Simulation summary

Al<sub>2</sub>Cu<sub>4</sub>TiSc (#141), (110) slab, 10.7 Å slab | SG4 | work function 4.1 eV
AlPd<sub>2</sub>LaMg (#129), (100) slab, 10.7 Å slab | r2SCAN+rVV10 | surface energy 1.2 J/m2
Cu4TeSe5 (Pmmn), neutral Se vacancy (next to 4 Cu), 40-atom cell | r2SCAN meta-GGA | density of states within about 0.4 eV of the Fermi level 0.502 states/eV per atom
MoW<sub>6</sub> (#69) | DFT-LDA (remark: doubtful: it includes the strain energy of another functional's geometry) | formation energy 0.0 eV/atom